Simulation summary

Crystal  Space group  System  Theory  Remark  Result
Hf1 Nb1 O8 Si2  I-4m2, tetragonal  -  PBE  doubtful: the average over energy may be far from the value at the Fermi level itself, and can even change the other way  DOS within ~0.4 eV of E_F 0.235 states/eV per atom
Pt3 S1 Se5  Cm, monoclinic  P dopant on a Se site (P_Se) (site 5 of 5), sublattice concentration 1/15  r2SCAN+D3(BJ)  -  DOS within ~0.4 eV of E_F 0.174 states/eV per atom
Mo2 Nb1 S8 W1  Pmm2, orthorhombic  -  rSCAN  -  DOS within ~0.4 eV of E_F 0.283 states/eV per atom
C1 N1 Ti2  R-3m, rhombohedral  B dopant on a C site (B_C), sublattice concentration 1/7  vdW-DF-cx  -  DOS within ~0.4 eV of E_F 0.299 states/eV per atom
Hf1 O5 W1  Pm, monoclinic  N dopant on an O site (N_O) (site 2 of 5), 5% N substitution  PW91  -  DOS within ~0.4 eV of E_F 0.190 states/eV per atom
A15 triniobium aluminide  -  -  PBEsol  doubtful: the average over energy may be far from the value at the Fermi level itself, and can even change the other way  DOS within ~0.4 eV of E_F 1.283 states/eV per atom
B4 Sc1 Ta1  Pmmm, orthorhombic  Nb dopant on a Sc site (Nb_Sc), sublattice concentration 1/4  PBEsol  -  DOS within ~0.4 eV of E_F 0.177 states/eV per atom
Al1 As3 Ga1 In4 Sb3  Cm, monoclinic  -  PBE+D3(BJ)  -  DOS within ~0.4 eV of E_F 0.072 states/eV per atom
antifluorite potassium hexabromoosmate(IV)  -  Cl dopant on a Br site (Cl_Br), sublattice concentration 1/24  PBEsol  -  DOS within ~0.4 eV of E_F 0.453 states/eV per atom; spin polarisation of the electronic states near the Fermi level -63.87 %; total magnetization of the cell 8 μ_B; highest spin moment of any atom 1.404 μ_B
Hf1 Mo1 N2  P-6m2, hexagonal  vanadium dopant on a Mo site, 11.1% V substitution  PBE  -  DOS within ~0.4 eV of E_F 0.546 states/eV per atom
Mo1 N7 W6  P-6m2, hexagonal  Cl dopant on a N site (Cl_N) (site 2 of 4), 4.76% Cl substitution  PBEsol  -  DOS within ~0.4 eV of E_F 0.505 states/eV per atom
Al1 Cu1 Pt2  P4/mmm, tetragonal  -  PBEsol  -  DOS within ~0.4 eV of E_F 0.216 states/eV per atom
Sb1 Sc1 Se1 Te2  R3m, rhombohedral  Cl dopant on a Te site (Cl_Te) (next to 3 Sc), 25% Cl substitution  LDA  -  DOS within ~0.4 eV of E_F 0.447 states/eV per atom
C1 Hf1 N1 W1  P3m1, trigonal  neutral H interstitial defect (H_i), supercell size: 36 atoms  PBE  -  DOS within ~0.4 eV of E_F 0.340 states/eV per atom
Nb1 S4 W1  R3m, rhombohedral  neutral antisite S on the W sublattice (S_W), supercell size: 24 atoms  GFN1-xTB (tight binding)  -  DOS within ~0.4 eV of E_F 0.667 states/eV per atom
Ta2VC3  C2/m  Mo substituting for Ta, 1 in 10  r2SCAN  -  DOS within ~0.4 eV of E_F 0.396 states/eV per atom
La1 Rb1 Si4  C2221, orthorhombic  -  PBEsol  -  DOS within ~0.4 eV of E_F 0.280 states/eV per atom
Mo1 Se3 Ta1 Te1  P3m1, trigonal  neutral native Se interstitial (Se_i), supercell size: 24 atoms  PBE  doubtful: the cells may differ in a second way, such as a distortion that only some of them made, so their differences needn't come from the stated change  DOS within ~0.4 eV of E_F 0.341 states/eV per atom
Al2 Cu1 Ni1  P4/mmm, tetragonal  Pt dopant on a Cu site (Pt_Cu), 25% Pt substitution  PBE  -  DOS within ~0.4 eV of E_F 0.278 states/eV per atom
NbSi3C4  P3m1  B substituting for C (site 2 of 4), 1 in 16  BLYP  -  DOS within ~0.4 eV of E_F 0.270 states/eV per atom
C5 Mo1 Si4  P3m1, trigonal  neutral Mo vacancy defect (Vac_Mo), supercell size: 40 atoms  GFN1-xTB (tight binding)  -  DOS within ~0.4 eV of E_F 0.186 states/eV per atom
C3 Ge2 Si3 Sn2  R3m, rhombohedral  -  r2SCAN  -  DOS within ~0.4 eV of E_F 0.065 states/eV per atom
InGaSe2  P4/mmm  -  r2SCAN  -  DOS within ~0.4 eV of E_F 0.370 states/eV per atom
ScNbC2  R-3m  neutral O interstitial, 28-atom cell  LDA  -  DOS within ~0.4 eV of E_F 0.206 states/eV per atom
Nb3 Sb1  P42/mmc, tetragonal  neutral antisite Nb on the Sb sublattice (Nb_Sb), biaxial ε_∥ = -2.4% on (001), 32 atoms/cell  r2SCAN+SOC  -  DOS within ~0.4 eV of E_F 0.598 states/eV per atom
CoNiSi4  Pmmn  Zn substituting for Co, 1 in 4  PBEsol  -  DOS within ~0.4 eV of E_F 0.267 states/eV per atom
Ta2C  Fd-3m  -  PBE  -  DOS within ~0.4 eV of E_F 0.672 states/eV per atom
Ba2LaCu3O7  Pmmm  N substituting for O (site 4 of 4), 1 in 14  PBE  doubtful  DOS within ~0.4 eV of E_F 0.450 states/eV per atom
platinum (Pt)  -  neutral single vacancy (Vac_Pt), supercell size: 27 atoms  PBEsol  -  DOS within ~0.4 eV of E_F 1.381 states/eV per atom
A15 trivanadium silicide  Pm-3n, cubic  -  PW91  doubtful  DOS within ~0.4 eV of E_F 1.182 states/eV per atom
C15 TaV2  Fd-3m  neutral V vacancy, 24-atom cell  PBEsol  doubtful  DOS within ~0.4 eV of E_F 1.059 states/eV per atom
ordered Zr0.5Ti0.5H  Pmmm, orthorhombic  neutral antisite Zr on the Ti sublattice (Zr_Ti), supercell size: 32 atoms  rev-vdW-DF2  -  DOS within ~0.4 eV of E_F 0.596 states/eV per atom